{"formula": "Hf(NH2)CpCl adsorbed on Hf/N-terminated HfN(100)", "xc": "optB88-vdW//rev-vdW-DF2", "remark": "the same calculation in rev-vdW-DF2 missed its lab check", "formation energy w.r.t. Hf(s) + CH4(g) + HCl(g) + NH3(g) + H2(g) [eV]": -0.09}
{"formula": "amorphous In-Ga-Zn-O (In:Ga:Zn = 5:1:6)", "case": "Ga atom (bonded to 4 O; 2.68 Å from the defect) at interstitial H (charge -1; as a hydroxyl; nearest metals In at 2.6 Å, In at 2.6 Å, In at 2.6 Å, Ga at 2.7 Å and Zn at 2.9 Å)", "xc": "r2SCAN meta-GGA", "remark": "not checked against measurements; a learned potential made the glass; it may ionize in a larger cell; metals trap two of the electrons, and in HSE06 such forms are almost never as stable as charge +1; includes a lasting rearrangement of the glass; without the cell's charged background, about 0.2 eV higher per unit of positive charge; with the core hole its sign may differ", "initial-state ΔBE(Ga 1s) vs. the Ga mean in the defect-free film [eV]": 0.27, "initial-state ΔBE(Ga 1s) vs. the same atom without the defect [eV]": 0.02}
{"formula": "non-crystalline La2Si2O7", "case": "reaction Si-O + H2S → Si-SH + H-O of one molecule with one Si-O bond, at one 1.66 Å bond picked as typical, with the attacked Si bonded to 4 O, and the leaving O to 2 Si at an angle of 118° to the bond", "xc": "transition-state theory on r2SCAN+rVV10", "remark": "not checked against measurements; a learned potential made the glass; other bonds change too; may be several orders of magnitude too high; the search is unsure in glasses with a metal; the highest of 2 saddles; rough, as the saddle's unstable mode wasn't resolved; a higher saddle may lie on the way; no tunnelling or back reaction", "log10 per-bond rate (s⁻¹, equilibrated with 1 bar of gas, 25 °C)": -39.4}
{"formula": "N2O/Ru(0001) with 2.5 acac nm⁻² preadsorbed", "case": "1.59 nm² cell, acac: acetylacetonate", "xc": "RPBE//rev-vdW-DF2", "remark": "the same calculation in rev-vdW-DF2 missed its lab check on clean surfaces", "ΔE_ads (negative for stable adsorption) [eV]": -0.14}
{"formula": "(CH3)2NNH2* on I-precovered Mo(110), 5.3 I nm⁻²", "case": "1.12 nm² cell", "xc": "RPBE//rev-vdW-DF2", "remark": "the same calculation in rev-vdW-DF2 missed its lab check on clean surfaces", "ΔE_ads (negative for stable adsorption) [eV]": 0.24, "ΔE_ads relative to the clean surface (positive = weaker adsorption) [eV]": 0.85}
{"formula": "amorphous InZnO_x (In/Zn = 5/1)", "case": "60 In atoms, defect-free, quenched sample 6", "xc": "r2SCAN meta-GGA", "remark": "not checked against measurements; a learned potential made the glass", "site-to-site standard deviation of the initial-state indium 1s core-level shift [eV]": 0.27, "minimum initial-state In 1s binding energy shift relative to the mean [eV]": -0.64, "highest initial-state In 1s binding energy minus the mean for the same atoms [eV]": 0.68}
{"formula": "4H-SiC(0001) with single-bilayer steps and hydrogen passivation everywhere but the reaction site", "case": "reaction H(g) + CH3* → CH4(g) (abstraction by a radical) at a surface C atom at a step's edge, a neighbouring C bears H, 2.62 nm² cell", "xc": "r2SCAN+rVV10", "zero-point energy correction to the activation energy from the adsorbed state [eV]": 0.01, "ZPE(TS) − ZPE(separated reactants) [eV]": 0.05, "zero-point correction to E_ads before reaction [eV]": 0.03}
{"formula": "hydroxylated α-Al2O3(0001) with 15.3 bridging OH/nm²", "case": "reaction O-H* + (O)2HfCl2* → (O)3HfCl* + HCl (later ligand exchange; following O-H* + HfCl4 → O-HfCl3* + HCl and then O-H* + O-HfCl3* → (O)2HfCl2* + HCl; the grafted Hf is bonded to two O and one OH of the surface), 1.37 nm² cell", "xc": "rev-vdW-DF2//r2SCAN+rVV10", "remark": "not checked against measurements; may be largely strain", "ΔE_rxn (separated products) [eV]": 2.21, "reaction energy ΔE before by-product desorption, products adsorbed [eV]": 1.81, "desorption energy of the gaseous product [eV]": 0.40}